Q: What does rev-vdW-DF2 give for the reaction CH2CHCHCH2* → CH2CHCHCH* + H* on Rh(100)?
A: The dTS(C-H), breaking bond is 1.62 Å, the imaginary frequency of the transition state (magnitude, rigid slab) is 791 cm-1, the Bader charge on the adsorbate in the transition state (net) is -0.25 e and the ZPE correction to the forward barrier is -0.15 eV.

Task: estimate the rev-vdW-DF2 result for the conversion of adsorbed 1,3-cyclohexadiene into cyclo[CH2CHCHCHCHCH]* and H* on Ru(0001) precovered with 5.9 Cl/nm² (1.02 nm² cell, chd: 1,3-cyclohexadiene).
Answer: dTS(C-H), breaking bond 1.57 Å, imaginary frequency of the transition state (magnitude, rigid slab) 570 cm-1, Bader charge on the adsorbate in the transition state (net) -0.19 e and ZPE correction to the forward barrier -0.13 eV